Simulation summary

Within HSE06, the tetragonal zinc germanium arsenide (100)/tetragonal Ga$_2$AsP(001) [zincblende (100)] interface, lattice match 3 (remark: not checked against measurements) is found to have a valence offset (film less substrate) of 0.28 eV and a conduction offset (film less substrate) of -0.44 eV. the cubic copper(I) iodide (110)/cubic indium phosphide (110) interface was studied in r²SCAN+rVV10 with HSE06 band edges (remark: not checked against measurements), where its valence offset (film less substrate) equals 0.12 eV and its conduction offset (film less substrate) equals 1.30 eV. the tetragonal AlInP$_2$(100) [zincblende (110)]/tetragonal Ga$_2$AsP(100) [zincblende (110)] interface was studied in r²SCAN+rVV10 (remark: not checked against measurements), where its valence offset (film less substrate) equals -0.37 eV and its conduction offset (film less substrate) equals 0.04 eV. the cubic aluminum phosphide (110)/tetragonal copper indium sulfide (110) interface, lattice match 2 was studied in HSE06 (remark: this method missed its lab check), where its valence offset (film less substrate) equals -0.47 eV and its conduction offset (film less substrate) equals 0.60 eV. Within r²SCAN+rVV10 with HSE06 band edges, the monoclinic copper germanium sulfide (010)/t-HfO$_2$(100) interface is found to have a valence offset (film less substrate) of 4.04 eV and a conduction offset (film less substrate) of -1.03 eV. the orthorhombic perovskite neodymium gallate (100)/α-CaF$_2$(110) interface was studied in r²SCAN+rVV10 with HSE06 band edges (remark: 4f levels left out), where its valence offset (film less substrate) equals 2.32 eV and its conduction offset (film less substrate) equals -1.50 eV. the orthorhombic Ag₂BaSnSe₄(010)/cubic InAs(111)A heterojunction was studied in r²SCAN+rVV10 with HSE06 band edges, where its valence offset (film less substrate) equals 0.73 eV and its conduction offset (film less substrate) equals 1.31 eV. the cubic boron arsenide (110)/monoclinic niobium pentoxide (001) interface was studied in r²SCAN+rVV10 with HSE06 band edges, where its valence offset (film less substrate) equals 3.39 eV and its conduction offset (film less substrate) equals 1.04 eV. Within r²SCAN+rVV10 with HSE06 band edges, the orthorhombic magnesium silicon nitride (100)/cubic germanium(100) interface is found to have a valence offset (film less substrate) of -2.10 eV and a conduction offset (film less substrate) of 2.82 eV. the tetragonal tribarium silicate (112)/cubic NbRuSb(110) interface was studied in r²SCAN+rVV10 with HSE06 band edges, where its valence offset (film less substrate) equals -2.59 eV and its conduction offset (film less substrate) equals 1.36 eV. the tetragonal Ba$_3$TiS$_5$(001)/tetragonal silver aluminum selenide (101) interface was studied in r²SCAN+rVV10 with HSE06 band edges, where its valence offset (film less substrate) equals 0.51 eV and its conduction offset (film less substrate) equals 0.40 eV. Within r²SCAN+rVV10 with HSE06 band edges, the rock-salt nickel oxide (100)/cubic magnesium sulfide (100) interface is found to have a valence offset (film less substrate) of -0.10 eV and a conduction offset (film less substrate) of 0.70 eV. Within HSE06, the tetragonal silver indium selenide (110)/chalcopyrite silver gallium telluride (110) interface (remark: not checked against measurements) is found to have a valence offset (film less substrate) of -0.59 eV and a conduction offset (film less substrate) of -0.76 eV. the orthorhombic AlInN$_2$(010) [wurtzite (10-10)]/rhombohedral SrZrN$_2$(10$\bar{1}$4) interface was studied in r²SCAN+rVV10 with HSE06 band edges, where its valence offset (film less substrate) equals -0.59 eV and its conduction offset (film less substrate) equals 0.78 eV. the orthorhombic V$_2$MoO$_8$(010)/rhombohedral LaCuO$_2$(01$\bar{1}$2) interface was studied in r²SCAN+rVV10 with HSE06 band edges, where its valence offset (film less substrate) equals -0.59 eV and its conduction offset (film less substrate) equals -2.46 eV. Within r²SCAN+rVV10 with HSE06 band edges, the B3 aluminum antimonide (110)/tetragonal silver indium selenide (110) interface, lattice match 2 (remark: not checked against measurements) is found to have a valence offset (film less substrate) of 0.81 eV and a conduction offset (film less substrate) of 1.49 eV. Within r²SCAN+rVV10 with HSE06 band edges, the tetragonal tin monoxide (001)/cubic magnesium phosphide (100) interface is found to have a valence offset (film less substrate) of 1.69 eV and a conduction offset (film less substrate) of -0.30 eV. F-43m AlAs(110) on F-43m ZnSe(110) was studied in r²SCAN+rVV10 with dielectric-dependent hybrid r²SCAN band edges, where its valence offset (film less substrate) equals 0.69 eV. When the interface of ZnSe with AlAs is measured, the valence band offset is 0.4 eV (AlAs's edge is the higher). the trigonal silica(01$\bar{1}$1)/quartz-type aluminum arsenate (01$\bar{1}$2) interface was studied in r²SCAN+rVV10 with HSE06 band edges, where its valence offset (film less substrate) equals 0.33 eV and its conduction offset (film less substrate) equals 1.96 eV. Within r²SCAN+rVV10 with HSE06 band edges, P21/m HfSe3(101) on Cmc21 HfGeTe4(010) is found to have a valence offset (film less substrate) of -0.44 eV and a conduction offset (film less substrate) of -0.26 eV. Within r²SCAN+rVV10 with HSE06 band edges, the cubic strontium fluoride (111)/tetragonal barium orthostannate (001) interface is found to have a valence offset (film less substrate) of -4.12 eV and a conduction offset (film less substrate) of 0.53 eV. Within r²SCAN+rVV10 with HSE06 band edges, Fddd Sc2Te3(001) on F-43m InP(110) is found to have a valence offset (film less substrate) of 0.84 eV and a conduction offset (film less substrate) of -0.21 eV. the zircon-type hafnium silicate (101)/orthorhombic calcium bromide (010) interface was studied in r²SCAN+rVV10 with HSE06 band edges, where its valence offset (film less substrate) equals -0.98 eV and its conduction offset (film less substrate) equals 0.43 eV. the tetragonal copper gallium sulfide (110)/cubic copper(I) chloride (110) interface was studied in r²SCAN+rVV10 (remark: this method missed its lab check), where its valence offset (film less substrate) equals -0.41 eV and its conduction offset (film less substrate) equals -0.02 eV. Within r²SCAN+rVV10 with dielectric-dependent hybrid r²SCAN band edges, the cubic indium arsenide (110)/chalcopyrite copper aluminum ditelluride (110) interface is found to have a valence offset (film less substrate) of 0.04 eV. the trigonal lanthanum oxysulfide (01$\bar{1}$1)/orthorhombic copper cadmium germanium sulfide (010) interface was studied in r²SCAN+rVV10 with HSE06 band edges, where its valence offset (film less substrate) equals -0.59 eV and its conduction offset (film less substrate) equals 1.80 eV. Within r²SCAN+rVV10 with HSE06 band edges, the orthorhombic strontium bismuth tantalate (100)/cubic gallium phosphide (100) interface is found to have a valence offset (film less substrate) of -2.32 eV and a conduction offset (film less substrate) of -0.79 eV. Within r²SCAN+rVV10 with dielectric-dependent hybrid r²SCAN band edges, the chalcopyrite copper aluminum ditelluride (103)/tetragonal silver indium sulfide (103) interface (remark: not checked against measurements) is found to have a valence offset (film less substrate) of 1.03 eV and a conduction offset (film less substrate) of 1.50 eV. Within r²SCAN+rVV10 with HSE06 band edges, the tetragonal scandium phosphate (110)/cubic cesium hydride (100) interface is found to have a valence offset (film less substrate) of -3.25 eV and a conduction offset (film less substrate) of 0.24 eV. Within r²SCAN+rVV10 with HSE06 band edges, the cubic lanthanum nitride (100)/cubic magnesium silicide (111) interface is found to have a valence offset (film less substrate) of -0.98 eV and a conduction offset (film less substrate) of -0.88 eV. the cubic copper(I) bromide (100)/cubic aluminum phosphide (100) interface, lattice match 2 was studied in r²SCAN+rVV10 with HSE06 band edges (remark: this method missed its lab check), where its valence offset (film less substrate) equals 0.54 eV and its conduction offset (film less substrate) equals 0.46 eV. Within r²SCAN+rVV10 with HSE06 band edges, I-42d ZnGeP2(110) on R-3m NaTmS2(10-14) (remark: 4f levels left out) is found to have a valence offset (film less substrate) of 1.26 eV and a conduction offset (film less substrate) of -0.04 eV.